{"compound": "InGaZnO4 quenched into the amorphous state at 3 K ps⁻¹", "system": "Ga atom (bonded to 4 O; 4.00 Å from the defect) at an O vacancy (charge 0; the missing O was bonded to 2 In, 1 Ga and 1 Zn; nearest metals Ga at 1.5 Å, Zn at 1.8 Å, In at 2.0 Å, In at 2.5 Å and Zn at 3.3 Å)", "method": "r2SCAN meta-GGA", "remark": "such values missed their lab check; a learned potential made the glass", "quadrupole coupling C_Q of ⁷¹Ga [MHz]": 12.6, "field-gradient asymmetry η": 0.71}